DFT results

formula & symmetry & system & functional & mean atomic volume [Å³/atom] \\
\hline
SnSi$_2$O$_6$ & C2 & -2.4% biaxial strain in the (001) plane & GGA-PBE & 14.3 \\